DFT results

crystal  space group  system  functional  remark  result
La6BiAsO12  R-3  -  vdW-DF-cx  doubtful: it includes the strain energy of another functional's geometry  energy of mixing from La3BiO6 and La3AsO6 in the R-3 structure -17.63 meV/atom
Cs2SiS3  C2/m  under uniaxial strain of -2.25% in the [010] direction  SCAN+rVV10  -  energy relative to the unstrained cell 2.280 meV/atom; uniaxial stress, positive in tension -1.017 GPa
gallium aluminum nitride GaAlN2  P-4m2  under biaxial strain of +1.6% in the (001) plane  r2SCANh  -  calculated smallest direct gap 3.859 eV
InBPSb  R3m  -1.5% strain along [0001], no Poisson relaxation  B1WC  -  calculated band gap 1.24 eV
MgZn3S2Se2  Amm2  -  DFT-r2SCAN  without LO-TO splitting  top optical phonon 354 cm⁻¹
ZrRb2ClBr5  I4mm  -  r2SCAN+rVV10+SOC  -  volume 32.3 Å³ per atom
Bi3Ba6IBr2  C2/m  in the Sr6Bi3IBr2 lattice  ωB97X  -  calculated smallest direct gap 4.909 eV
Ta3W4Ti  Pmm2  -  DFT-PBEsol  -  resistivity at 300 K 81.7 μΩ cm
HgCd3S2Te2  R3m  -  HSE12  -  calculated smallest direct gap 0.752 eV
Au-Ag-In compound AuAgIn4  P4/mmm  -  DFT-PBEsol  -  volume 23.4 Å³ per atom
magnesium cadmium zinc telluride Mg2CdZn2Te5  R3m  -  PET-MAD-S 1.6 (machine-learned potential)  -  lowest optical phonon at the zone centre (negative if imaginary) 19.98 cm⁻¹
Hf-Ti-Al compound Hf2TiAl  Fm-3m  -  PET-OMat-S (machine-learned potential)  -  shear modulus (Hill average) 27.26 GPa; Young's modulus (Hill average) 75.10 GPa; elastic constant C11 111.7 GPa; elastic constant C12 97.19 GPa; elastic constant C44 60.46 GPa; Poisson's ratio (Hill average) 0.377
calcium gallium sulfide CaGa2S4  Cccm  -  PET-OMat-S (machine-learned potential)  -  mean lattice thermal conductivity at 300 K 2.157 W/(m K); mean lattice thermal conductivity at 300 K with a single isotope of each element 2.173 W/(m K)
sodium lithium silver iodide NaLi2AgI4  I-42m  -  r2SCAN+D4  -  lowest optical phonon at the zone centre (negative if imaginary) 34.24 cm⁻¹; mean electronic relative permittivity 3.225; long-wavelength refractive index (mean over directions) 1.796; birefringence (extraordinary less ordinary index) 0.026
IrCo3Sb4TeSe3  R3  -  DFT-PBEsol  -  energy of formation -0.36 eV per atom
V-Nb-Ir compound V3Nb3Ir2  R32  -  DFT-PBEsol  -  resistivity at 300 K 36.9 μΩ cm
Li2RbAsBr6  R-3  -  PET-OMAD-S (machine-learned potential)  without LO-TO splitting  top optical phonon 288 cm⁻¹
Mo-Co-Al compound Mo3Co3Al2  R32  at 4 GPa  DFT-r2SCAN  -  lowest optical phonon at the zone centre (negative if imaginary) 83.57 cm⁻¹
GaAl2As2Bi  Cm  -  DFT-r2SCAN  doubtful  hole mass (harmonic mean over directions) 0.114 m_e
Cs2PtCl2Br2  Pmm2  -2% biaxial strain in the (001) plane  DFT-r2SCAN  -  lowest optical phonon at the zone centre (negative if imaginary) 51.33 cm⁻¹; mean electronic relative permittivity 2.702; long-wavelength refractive index (mean over directions) 1.644
GeZr2S3Se3  P3m1  -  rVV10  -  energy of formation -1.05 eV per atom
rubidium zinc antimonide RbZnSb  P6_3/mmc  -  RS-DDH+SOC  -  calculated band gap 0.91 eV
La3PAs2  Immm  -  DFT-PBEsol  -  bulk modulus 73 GPa
InCdCaNaBr6  R3  -  r2SCAN+rVV10  -  mean electron mass 0.65 electron masses
HfMg4GeO8  F-43m  -  MGGAC  -  mean electron mass 0.37 electron masses
Pt-Ag-Ti compound Pt4AgTi5  Pmmm  -  DFT-PBEsol  -  volume 15.2 Å³ per atom
Zn4SSe3  Cm  -  DFT-HSE06  -  volume 22.4 Å³ per atom
palladium copper bismuth oxide PdCuBiO  P4/nmm  -  r2SCAN+SOC  -  volume 19.1 Å³ per atom
silver boride Ag2B  Pnnm  -  DFT-PBEsol  doubtful: it relaxed to a cell whose proportions differ from the given one's by over 8%  volume 14.5 Å³ per atom
ZnHgSeTe  R3m  -  DFT (LDA)  doubtful: it includes the strain energy of another functional's geometry  energy of formation -0.29 eV per atom
TaCu3  Fm-3m  -  DFT-PBEsol  -  bulk modulus 195 GPa
Ti-Ga-Sn compound Ti4GaSn  P-6m2  under biaxial strain of -1.5% in the (11-20) plane  DFT-PBEsol  -  density of states within about 0.2 eV of the Fermi level 0.999 states/eV per atom; energy relative to the unstrained cell 5.533 meV/atom; mean in-plane stress, positive in tension -3.766 GPa